DFT results

When orthorhombic TaMoIrCo5 intermetallic (Amm2, #38) (+2% biaxial strain in the (001) plane) is calculated with PBE, the magnetization M is 0.26 μB/atom.
When monoclinic indium scandium aluminum oxide In2ScAlO6 (Cm, #8) (-2% uniaxial strain along [100]) is calculated with PBE, the longest center-to-vertex distance in the Al coordination polyhedron is 2.273 angstrom and the average transverse strain is 0.875 %.
When WO3 (Cmcm) (+4.5% shear strain between [001] and [100]) is calculated with r²SCAN (remark: without LO-TO splitting), the highest phonon wavenumber at q = 0 (without LO–TO splitting) is 1008 cm-1.
We ran SevenNet-l3i5 (machine-learned potential) on hexagonal iridium lead germanide Ir6PbGe (P-6m2, #187) and found that its volume per atom is 15.6 Å^3/atom.
When Al4SbPAs2 (Pm) is calculated with PBEsol, the frequency of the lowest Γ-point optical mode (negative values denote imaginary frequencies) is 52.55 cm-1.
We ran AM05 on monoclinic hafnium tungsten silicide Hf3WSi2 (C2, #5) (on the lattice of Ta3WSi2) and found that its density of states N(E) averaged over approximately EF ± 0.4 eV is 0.486 states/eV per atom.
When Ga4AsP3 (P-43m) (+1.2% uniaxial strain along [110]) is calculated with GFN1-xTB (tight binding), the volume per atom is 23.0 Å^3/atom.
We ran PET-MAD-S 1.6 (machine-learned potential) on trigonal HgZnSSe (P3m1, #156) (-1% biaxial strain in the (11-20) plane) and found that its volume per atom is 24.1 Å^3/atom.
We ran PBE on tetragonal SrZrO3 (I4/mcm) (-3% uniaxial strain along [110]) (remark: doubtful) and found that its harmonic mean of the directional hole effective masses is 0.774 m_0.
We ran WC on cubic Rb2TeBrF6 (Fm-3m, #225) (on the lattice of Cs2TeBrF6) and found that its density of states N(E) averaged over approximately EF ± 0.2 eV is 0.401 states/eV per atom.
We ran PBE on rhombohedral lead cadmium telluride PbCdTe2 (R-3m, #166) and found that its volume per atom is 31.7 Å^3/atom.
When trigonal Ge3C (P3m1, #156) is calculated with LDA (remark: doubtful: it includes the strain energy of another functional's geometry), the E_form is 0.60 eV/atom.
We ran MEAM (force field) on rhombohedral PdCo intermetallic (R-3m, #166) (-1.5% biaxial strain in the (0001) plane) (remark: not the ground state) and found that its strain energy is 6.205 meV/atom and its mean in-plane stress (negative in compression) is -5.249 GPa.
We ran PBEsol on cubic MnCoCuPb intermetallic (F-43m, #216) and found that its E_form is 0.35 eV/atom.
We ran PET-OMat-S (machine-learned potential) on orthorhombic K4Sb2O5 (Amm2, #38) (-2.4% uniaxial strain along [001]) and found that its volume per atom is 21.4 Å^3/atom.
We ran LDA on monoclinic chromium manganese vanadium oxide CrMnV2O8 (C2/m, #12) and found that its density of states N(E) averaged over approximately EF ± 0.4 eV is 0.345 states/eV per atom, its spin polarization near the Fermi level is 35.48 % and its maximum local spin moment is 3.346 μ_B.
We ran HSEsol on trigonal Al2PAs (P3m1, #156) (+0.5% uniaxial strain along [11-20]) and found that its calculated band gap is 1.86 eV.
When tetragonal lutetium tantalate (P-4m2, #115) is calculated with SevenNet-l3i5 (machine-learned potential), the E_form is -3.09 eV/atom.
We ran PET-MAD-S 1.6 (machine-learned potential) on RhPtAl2 (P4/mmm) (-0.75% biaxial strain in the (001) plane) and found that its frequency of the lowest Γ-point optical mode (negative values denote imaginary frequencies) is 100.7 cm-1.
We ran PBEsol on Mn6AgZnN2 (P4/mmm) (+2.4% uniaxial strain along [100]) and found that its magnetization M is 1.08 μB/atom.
When spinel cadmium thioaluminate is calculated with WC, the electron effective mass m* is 0.34 m_0.
We ran PBE on orthorhombic cobalt silver boride CoAgB2 (Amm2, #38) and found that its volume per atom is 10.3 Å^3/atom.
We ran PBE+D3(BJ) on orthorhombic CuAlOSe (Pmm2, #25) and found that its E_form is -0.74 eV/atom.
When tetragonal SrPbZrSnO6 (I-4, #82) is calculated with PBE (remark: without LO-TO splitting), the highest phonon wavenumber at q = 0 (without LO–TO splitting) is 742 cm-1.
We ran PBEsol on rhombohedral PbCdSSe (R3m, #160) and found that its θD from the mean sound velocity is 215.2 K.
When a nanosheet of germanium selenide is calculated with HSE06 (remark: doubtful), the ionisation energy is 6.60 eV.
We ran PBEsol on ZrO2 (P42/nmc) and found that its εs is 50.0. Experiment gives it a static permittivity of 26 (tetragonal, ceramic, 298 K, at 100 kHz).
We ran HSE06 on a nanosheet of tin bismuth niobium oxide Sn2BiNbO6 (+1.6% biaxial strain in its plane) and found that its ionisation energy is 6.12 eV.
We ran GLLB-SC on monoclinic HfSi2N4 (Pm, #6) and found that its calculated band gap is 4.36 eV.
When rhombohedral ZnGeTi2O6 (R3, #146) (-3% biaxial strain in the (0001) plane) is calculated with r²SCAN, the harmonic mean of the directional hole effective masses is 2.425 m_0 and the mean in-plane stress (negative in compression) is -6.882 GPa.
When ScInAl2N4 (P3m1) is calculated with PBEsol, the volume per atom is 12.6 Å^3/atom.
We ran SevenNet-0 (machine-learned potential) on monoclinic hafnium titanium silicide HfTi3Si4 (Pm, #6) (+2% biaxial strain in the (001) plane) and found that its strain energy is 7.892 meV/atom and its mean in-plane stress (negative in compression) is 4.034 GPa.